[optB86b-vdW] C17H10N5O8S4 in #2 (remark: doubtful: it includes the strain energy of another functional's geometry): energy of formation = -0.16 eV/atom
[GGA-PBEsol] K4CdAsP in #160: energy of formation = -0.37 eV/atom
[TM] NiLi2Mn2O6 in #146 (remark: doubtful: it includes the strain energy of another functional's geometry): energy of formation = -1.79 eV/atom
[LDA] Mn2Ga2S5 in #164, spins ferromagnetic (remark: doubtful: it includes the strain energy of another functional's geometry): energy of formation = -0.53 eV/atom
[r²SCAN] ordered Sr0.5Ca0.5N2 in #5: energy of formation = -0.61 eV/atom
[GGA-PBEsol] BaLa2PdO5 in #127: energy of formation = -2.70 eV/atom
[AM05] Cd3PbS2Te2 in #160 (remark: doubtful: it includes the strain energy of another functional's geometry): energy of formation = -0.36 eV/atom
[optPBE-vdW] PdPt in #65 (remark: doubtful: it includes the strain energy of another functional's geometry): energy of formation = 0.02 eV/atom
[SevenNet-0+D3(BJ) (machine-learned potential)] NaLiZnS2 in #156: energy of formation = -1.18 eV/atom
[BEEF-vdW] In2AlP2As in I4/mmm: energy of formation = -0.02 eV/atom
[GGA-PBEsol] Rh5MgAl4 in #123: energy of formation = -1.00 eV/atom
[WC] TcAgF6 in #148: energy of formation = -1.85 eV/atom
[r²SCAN] WCu4 in #166: energy of formation = 0.23 eV/atom
[r²SCAN] Ir2Pt3Cu2 in #160 (remark: doubtful: it includes the strain energy of another functional's geometry): energy of formation = 0.05 eV/atom
[r2SCAN+rVV10] CuAu2AgIn2 in #160 (remark: doubtful: it includes the strain energy of another functional's geometry): energy of formation = -0.04 eV/atom
[RPA@r2SCAN] SeS2 in #166: energy of formation = 0.29 eV/atom
[SevenNet-0 (machine-learned potential)] Sc6FeSe2 in P-62m: energy of formation = -0.79 eV/atom
[r2SCAN+D3(BJ)] C2H4N2S2 in #14: energy of formation = 0.00 eV/atom
[HSE] ZrCrGaC in P3m1: energy of formation = -0.36 eV/atom
[SevenNet-l3i5 (machine-learned potential)] MgAu2CoC in #123: energy of formation = 0.26 eV/atom
[rev-vdW-DF2] NbMoTe4 in #164: energy of formation = -0.34 eV/atom
[PET-OMAD-S (machine-learned potential)] GaAlBi2 in Pmm2: energy of formation = 0.09 eV/atom
[BEEF-vdW] V5Se4 in #87 (remark: doubtful: it includes the strain energy of another functional's geometry): energy of formation = -0.58 eV/atom
[GGA-PBEsol] Ru3Al2Si in Cmmm: energy of formation = -0.70 eV/atom